Calculated properties

Cd4HgS3Se2(010) slab (R3m), 8.4 Å thick film | HSE12s | calculated energy gap: 2.28 eV
In2MgSr2(100) slab (P4/mbm), 15.8 Å thick film | HISS | calculated energy gap: 0.00 eV
CsRbCd2Sb2 (P-3m1), Sn substituting for Sb, 1 in 8 | DFT-HSE06 (remark: doubtful: the run may have ended in a false, metastable or unconverged electronic or spin state) | calculated largest eigenvalue gap in the neighborhood of the Fermi level: 0.423 eV | calculated E_LUMO − E_HOMO: 0.000 eV | cell spin magnetic moment: 0.000 μ_B | largest atomic spin magnetic moment: 0.000 μ_B
BaCaZn(110) slab (I4mm), 13.6 Å thick film | DFT-PBEsol | density of states within about 0.2 eV of the Fermi energy: 0.982 states/eV per atom
GeSi6Sn (Pmm2), substitutional C on the Ge site, 1 in every 4 substituted | DFT-PBEsol | substitution energy: 1.57 eV
GaMg3Zn8 (Cm), neutral Zn-site vacancy (site 2 of 6), 36-atom host supercell | DFT-r2SCAN | density of states within about 0.4 eV of the Fermi energy: 0.278 states/eV per atom
gamma-CuTi-type AgTi | DFT (LDA) (remark: doubtful) | density of states within about 0.2 eV of the Fermi energy: 0.629 states/eV per atom | ⟨vF⟩: 2.320 10⁵ m/s
CdHg4Te5 (I-4), neutral Te interstitial, 30-atom cell, from the pure elements | DFT (LDA) (remark: doubtful: it includes the strain energy of another functional's geometry) | formation energy: 1.31 eV